rhombohedral silver thioaluminate in R-3m, rhombohedral, ε<sub>biax</sub> = +2% in the (0001) plane | DFT (PBEsol) | energy relative to the unstrained cell: 5.942 meV/atom | mean in-plane stress, positive in tension: 2.525 GPa
rhombohedral ordered Cd<sub>0.75</sub>Zn<sub>0.25</sub>Se<sub>0.25</sub>Te<sub>0.75</sub> in R3m, rhombohedral, ε<sub>biax</sub> = -1.5% in the (10-10) plane | Stillinger-Weber (force field) | energy relative to the unstrained cell: 3.908 meV/atom | mean in-plane stress, positive in tension: -1.354 GPa
monoclinic Pb<sub>7</sub>Sn<sub>3</sub> in C2/m, monoclinic, ε<sub>biax</sub> = -2% in the (001) plane | PET-OMAD-S (machine-learned potential) | energy relative to the unstrained cell: 3.198 meV/atom | mean in-plane stress, positive in tension: -0.888 GPa
hexagonal C<sub>2</sub>SiTi in P6<sub>3</sub>mc, hexagonal, ε<sub>biax</sub> = -3% in the (10-10) plane | DFT (PBEsol) | energy relative to the unstrained cell: 22.05 meV/atom | mean in-plane stress, positive in tension: -10.18 GPa
AcF2I in P-3m1, -2.4% uniaxial strain along [1-100] | rVV10 | energy relative to the unstrained cell: 3.846 meV/atom | uniaxial stress, positive in tension: -2.151 GPa
orthorhombic ordered Ga<sub>0.6</sub>Al<sub>0.4</sub>P<sub>0.6</sub>Sb<sub>0.4</sub> in Imm2, orthorhombic, ε<sub>biax</sub> = -2% in the (001) plane | r²SCAN+D3(BJ) | energy relative to the unstrained cell: 7.340 meV/atom | mean in-plane stress, positive in tension: -2.608 GPa
triclinic ordered MgSi<sub>0.75</sub>Ge<sub>0.25</sub>N<sub>2</sub> in P1, triclinic, -1.2% strain applied along the [010] axis | DFT (PBEsol) | energy relative to the unstrained cell: 1.104 meV/atom | uniaxial stress, positive in tension: -2.672 GPa
orthorhombic silicon ditelluride in Ibam, orthorhombic, (001) plane strained biaxially by +1.5%, remaining dimensions unchanged | rVV10 | energy relative to the unstrained cell: 1.333 meV/atom | mean in-plane stress, positive in tension: 0.414 GPa
orthorhombic B<sub>3</sub>NP<sub>2</sub> in Imm2, orthorhombic, +2.4% strain applied along the [001] axis | DFT (PBEsol) | energy relative to the unstrained cell: 6.415 meV/atom | uniaxial stress, positive in tension: 9.152 GPa
rhombohedral ordered ZnS<sub>0.2</sub>Te<sub>0.8</sub> in R3m, rhombohedral, [11-20], [0001] shear strain component = +2.25% | DFT (PBEsol) | energy relative to the unstrained cell: 0.903 meV/atom | shear stress: 0.492 GPa
Si2CSn in Fmm2, -1.5% biaxial strain in the (010) plane | HSE06 hybrid DFT | energy relative to the unstrained cell: 6.831 meV/atom | mean in-plane stress, positive in tension: -3.939 GPa
MgZn2S3 in I-4m2, +0.75% shear strain between [001] and [110] | r2SCAN meta-GGA | energy relative to the unstrained cell: 0.144 meV/atom | shear stress: 0.305 GPa
orthorhombic Au<sub>2</sub>CoCuSn<sub>2</sub> in Immm, orthorhombic, -1.5% strain applied along the [100] axis | PET-OMat-S (machine-learned potential) (remark: not the ground state) | energy relative to the unstrained cell: 0.854 meV/atom | uniaxial stress, positive in tension: -0.994 GPa
trigonal AlAsSeSi in P3m1, trigonal, +1% strain applied along the [11-20] axis | r²SCAN+D3(BJ) | energy relative to the unstrained cell: 0.820 meV/atom | uniaxial stress, positive in tension: 1.106 GPa
tetragonal AlAs<sub>2</sub>B in P-4m2, tetragonal, +0.8% strain applied along the [001] axis | DFT-LDA | energy relative to the unstrained cell: 0.523 meV/atom | uniaxial stress, positive in tension: 1.291 GPa
antiperovskite InNTi<sub>3</sub>, under uniaxial strain of +4.5% in the [001] direction, other dimensions fixed | DFT-LDA | energy relative to the unstrained cell: 15.01 meV/atom | uniaxial stress, positive in tension: 7.962 GPa
tetragonal Cs<sub>2</sub>F<sub>5</sub>Zn in P4/mmm, tetragonal, (001) plane strained biaxially by +2%, remaining dimensions unchanged | MS-PBEl | energy relative to the unstrained cell: 0.925 meV/atom | mean in-plane stress, positive in tension: 0.561 GPa
monoclinic NaRbS<sub>2</sub>Zn in C2/c, monoclinic, [010], [100] shear strain component = +5.4% | DFT-LDA | energy relative to the unstrained cell: 3.309 meV/atom | shear stress: 0.806 GPa
diamond (carbon), [110], [001] shear strain component = +3% | LCBOP (force field) | energy relative to the unstrained cell: 9.773 meV/atom | shear stress: 19.28 GPa
monoclinic Ge<sub>3</sub>PbSi<sub>3</sub>Sn in Pm, monoclinic, (001) plane strained biaxially by +1.6%, remaining dimensions unchanged | SevenNet-0 (machine-learned potential) | energy relative to the unstrained cell: 4.831 meV/atom | mean in-plane stress, positive in tension: 1.783 GPa
tetragonal LiNa<sub>2</sub>S<sub>4</sub>Ta in P-42m, tetragonal, under uniaxial strain of +2% in the [100] direction, other dimensions fixed | DFT-LDA | energy relative to the unstrained cell: 0.837 meV/atom | uniaxial stress, positive in tension: 0.533 GPa
tetragonal Na<sub>2</sub>O<sub>4</sub>RbSb in I-42m, tetragonal, ε<sub>biax</sub> = +1% in the (001) plane | MACE-MPA-0+D3(BJ) (machine-learned potential) | energy relative to the unstrained cell: 0.873 meV/atom | mean in-plane stress, positive in tension: 0.817 GPa
AgTi4 in I4/mmm, +3% shear strain between [100] and [001] | EAM (force field) | energy relative to the unstrained cell: 2.591 meV/atom | shear stress: 1.532 GPa
tetragonal FH<sub>2</sub>MgRb in P4/mmm, tetragonal, +0.75% strain applied along the [110] axis | PBEsol+D4 | energy relative to the unstrained cell: 0.199 meV/atom | uniaxial stress, positive in tension: 0.632 GPa
tetragonal ordered Rb<sub>0.5</sub>Li<sub>0.5</sub>Cl in P4/nmm, tetragonal, +2.4% strain applied along the [001] axis | r²SCAN+D3(BJ) | energy relative to the unstrained cell: 1.904 meV/atom | uniaxial stress, positive in tension: 0.969 GPa
rhombohedral As<sub>5</sub>BGa<sub>4</sub> in R3m, rhombohedral, -1% strain applied along the [11-20] axis | r2SCAN meta-GGA | energy relative to the unstrained cell: 0.846 meV/atom | uniaxial stress, positive in tension: -1.303 GPa
hexagonal N<sub>2</sub>NbY in P6<sub>3</sub>/mmc, hexagonal, (0001) plane strained biaxially by +4.5%, remaining dimensions unchanged | mBEEF | energy relative to the unstrained cell: 78.39 meV/atom | mean in-plane stress, positive in tension: 21.55 GPa
trigonal ordered InP<sub>0.5</sub>As<sub>0.25</sub>Sb<sub>0.25</sub> in P3m1, trigonal, ε<sub>biax</sub> = -3% in the (0001) plane | vdW-DF2 | energy relative to the unstrained cell: 16.74 meV/atom | mean in-plane stress, positive in tension: -2.892 GPa
hexagonal GaInO<sub>7</sub>Zn<sub>4</sub> in P6<sub>3</sub>/mmc, hexagonal, +2% strain applied along the [1-100] axis | PET-OMat-S (machine-learned potential) | energy relative to the unstrained cell: 2.100 meV/atom | uniaxial stress, positive in tension: 2.755 GPa
rhombohedral AgCl<sub>4</sub>Li<sub>3</sub> in R3m, rhombohedral, ε<sub>biax</sub> = -1% in the (0001) plane | DFT (PBEsol) | energy relative to the unstrained cell: 0.463 meV/atom | mean in-plane stress, positive in tension: -0.345 GPa
trigonal Al<sub>3</sub>As<sub>4</sub>B<sub>3</sub>Sb<sub>2</sub> in P3m1, trigonal, ε<sub>biax</sub> = +1.5% in the (0001) plane | DFT (PBEsol) (remark: doubtful: the k-mesh, or the interpolation on it, may be too coarse) | energy relative to the unstrained cell: 2.479 meV/atom | mean in-plane stress, positive in tension: 1.572 GPa
InAl4SbAs4 in Imm2, +1.5% biaxial strain in the (001) plane, other dimensions held | AM05 | energy relative to the unstrained cell: 4.813 meV/atom | mean in-plane stress, positive in tension: 1.994 GPa